DFT results

zinc-blende aluminium antimonide, ε_[111] = +1.5%, uniaxial by PET-OMat-S (machine-learned potential) → energy relative to the unstrained cell 1.826 meV/atom, uniaxial stress, positive in tension 1.293 GPa